Simulation summary

Y₇Ni₄Sb₃Te₆ (P31m) by r2SCAN+rVV10 -> magnetic moment 0.00 Bohr magnetons per atom
Co₃₁Pt₉Cu₆Ge₂ (P3m1) by DFT-r2SCAN (remark: the magnetic order is undecided) -> magnetic moment 1.25 Bohr magnetons per atom
SrIr4Al2Si2 (P4/mmm) by DFT-PBEsol -> magnetic moment 0.00 Bohr magnetons per atom
Bi₂Zn₂Sb₄Te₄Se₃S₄ (P-3m1) by r2SCAN+rVV10 -> magnetic moment 0.00 Bohr magnetons per atom
CuReO4 (P3121) by DFT-r2SCAN -> magnetic moment 0.00 Bohr magnetons per atom
RuSb32O47 (P1) by r2SCANh -> magnetic moment 0.00 Bohr magnetons per atom
Mg6Zr2C (P-3m1) by DFT-r2SCAN -> magnetic moment 0.00 Bohr magnetons per atom
RbGaC₉Te₂ (P2₁/c) by r2SCAN+rVV10 -> magnetic moment 0.00 Bohr magnetons per atom
Hg₂SiTe₄ (I-4) by r2SCAN+rVV10 -> magnetic moment 0.00 Bohr magnetons per atom
K4OS (Pnna) by DFT-HSE06 -> magnetic moment 0.00 Bohr magnetons per atom
RbThS2 (R-3m) by DFT-r2SCAN -> magnetic moment 0.00 Bohr magnetons per atom
Na₂Mg₂NiGa₄Al₁₈Ti₂O₄₁ (R3m) by DFT-r2SCAN -> magnetic moment 0.00 Bohr magnetons per atom
Cs₁₁La₁₃N₂S₂₃ (Pm) by DFT-r2SCAN -> magnetic moment 0.00 Bohr magnetons per atom
Sc₁₀V₄O₂₅ (I-4) by r2SCAN+U -> magnetic moment 0.00 Bohr magnetons per atom
LiBiS2 (Fd-3m) by r2SCAN+rVV10 -> magnetic moment 0.00 Bohr magnetons per atom
HfTaSe₄ (P2₁/m) by r2SCAN+rVV10 -> magnetic moment 0.00 Bohr magnetons per atom
LaHgBi₂ (P4/mmm) by r2SCAN+rVV10 -> magnetic moment 0.00 Bohr magnetons per atom
Tb₂GaAlO₆ (P2₁/c) by DFT-HSE06 (remark: 4f moments left out) -> magnetic moment 0.00 Bohr magnetons per atom
InNb₆O₅(BO₃)₂ (P-3m1) by DFT-r2SCAN -> magnetic moment 0.00 Bohr magnetons per atom
SrPdSn₂O₆ (Cmmm) by r2SCAN+rVV10 -> magnetic moment 0.00 Bohr magnetons per atom
BaAu₄Zn₆ (P-6m2) by DFT-r2SCAN -> magnetic moment 0.00 Bohr magnetons per atom
Ti5TaPd8 (Pmmm) by DFT-r2SCAN -> magnetic moment 0.00 Bohr magnetons per atom
Al₃RuO₆ (R-3c) by DFT-r2SCAN -> magnetic moment 0.00 Bohr magnetons per atom
MgGa₂GeP₄ (I-4) by r2SCAN+rVV10 -> magnetic moment 0.00 Bohr magnetons per atom